{"formula": "tetragonal BiOPrSe₂", "sg": "P4/nmm", "case": "(001) slab", "xc": "the study of adsorption in HSE06+D4 (starting from PBEsol's structures)", "adsorption energy of CO by HSE06+D4 [eV]": -0.18}